AgAu9Sn2 (P-1) by r²SCAN => NN Ag–Au separation 2.73 Å, NN Au–Sn separation 2.74 Å, shortest Au–Au distance 2.78 Å
LaPdSnGe (#63) by r²SCAN => NN Pd–Ge separation 2.53 Å, NN Pd–Sn separation 2.62 Å, NN La–Ge separation 3.25 Å
NaCaB5O6(OH)6·5H2O (P-1) by r2SCAN+rVV10 => NN H–O separation 0.97 Å, NN B–O separation 1.35 Å, NN Na–O separation 2.33 Å, NN Ca–O separation 2.39 Å
ScNiSi2 (#63) by r²SCAN => NN Ni–Si separation 2.19 Å, NN Sc–Si separation 2.85 Å